Calculations on In₂AuAg (space group Amm2) (at the lattice parameters of AgZnIn₂) with HSEsol yield a theoretical VBM–CBM gap of 0.00 eV.
Calculations on WCs₃O₃F₃ (space group R3) with DD-RSH-CAM yield a theoretical VBM–CBM gap of 8.74 eV.
With N12-SX, we obtain for Hg₂Mg₂Se₃Te (space group P3m1) a theoretical VBM–CBM gap of 0.80 eV.
With PBEsol+DMFT, we obtain for ordered Nb₀.₅Ta₁.₅Si (space group Fmm2) a theoretical VBM–CBM gap of 0.00 eV.